First-principles data

## pristine Si(100) in the p(2×2) asymmetric-dimer structure, band of the symmetric C-H stretch of CH3 bonded to N (the lower in wavenumber of 2 such; 3 modes per cell) at the reacting site after the step Hf(NEtMe)4 → Hf(NEtMe)3* + NEtMe*, slab model with a cell area of 1.2 nm²
r2SCAN+rVV10 results
remark: not checked against measurements; this method's intensities are noisy on Si and Ge, and weak ones by twofold or more; the product may have lower forms
per-cell infrared absorption intensity for light polarized normal to the surface: 33 km/mol

## amorphous SiO2 with 4.1 OH per nm², band of the bend of OH bonded to Si (mixed with the motion of the slab's own bonds; Si-O stretch of OH bonded to Si; the 2nd highest in wavenumber of 3 such; one mode per cell) at the reacting site before the step O-H* + Si(nPr)(OMe)3 → O-Si(nPr)(OMe)2* + MeOH, 1.5 nm² cell
r2SCAN+rVV10 results
remark: not checked against measurements; one small patch, and a learned potential made the glass; less sure, as it couples to atoms that were held
per-cell infrared absorption intensity for light polarized normal to the surface: 67 km/mol

## β-phase Si3N4 (0001) surface with areal densities of 6.0 NH2/nm² and 6.0 NH/nm², band of the C-C stretch of CH3 bonded to C (mixed with the wag of CH2 bonded to C and Si; one mode per cell) at the reacting site after the step N-H* + Si(nPr)Cl3 → N-Si(nPr)Cl2* + HCl, slab model with a cell area of 1.5 nm²
rev-vdW-DF2 results
remark: not checked against measurements; the product may have lower forms
per-cell infrared absorption intensity for light polarized normal to the surface: 0.0 km/mol

## hydroxylated monoclinic HfO2(-111), with 2.3 terminal OH and 2.3 bridging OH per nm², band of the rock of CH2 bonded to C and S (mixed with the rock of CH3 bonded to C; one mode per cell) at the reacting site after the step OH* + EtSH → SEt* + H2O, 1.3 nm² cell
r2SCAN+rVV10 results
remark: not checked against measurements; the product may have lower forms
per-cell infrared absorption intensity for light polarized normal to the surface: 2.9 km/mol